Crystal; Symmetry; Theory; States at the Fermi level [per eV per atom]
tetragonal Zn3Co4; I4/mmm, No. 139; r²SCAN; 0.50
orthorhombic Zn2Au2Y3Si4; Immm, No. 71; r²SCAN; 0.38
cubic GaCu6Y12; Im-3, No. 204; r²SCAN; 0.44
orthorhombic Al2Ga3La3; Cmcm, No. 63; r²SCAN; 0.59
monoclinic Pd2Ni2Ti3As4; Pm, No. 6; r²SCAN; 0.17
rhombohedral PtCoSi4; R-3m, No. 166; r²SCAN; 0.17
cubic Cr4MoSc; F-43m, No. 216; r²SCAN; 0.58
PuBr2; P-3m1; r2SCAN+rVV10; 0.41
monoclinic Na2Po5; C2/m, No. 12; r2SCAN+rVV10; 0.42
orthorhombic ZnPtY; Cmcm, No. 63; r²SCAN; 0.46
rhombohedral In4AuRh2; R-3m, No. 166; r²SCAN; 0.41
La4ON3; Cmmm; r²SCAN; 0.20